Calculations on La3Pt3InGa2 (Amm2) with r²SCAN yield a K0 of 89 GPa.

Calculations on YHfP2 (R-3m) with PBEsol yield a volume per atom of 19.4 A^3/atom.

Calculations on a neutral Mo-on-Cu antisite in Cu2MoTe4 (I-4) (35-atom cell) with WC yield a theoretical gap between the highest occupied and lowest unoccupied levels of 0.111 eV.

Calculations on tin incorporated on the chromium sublattice (Sn_Cr) in AlB2-type chromium diboride (substituted fraction x = 1/8) with PBEsol+DMFT yield a long-time d-shell moment in the paramagnet (maximum over sites) of 1.532 μB and a largest instantaneous d-electron local moment of 2.395 μB.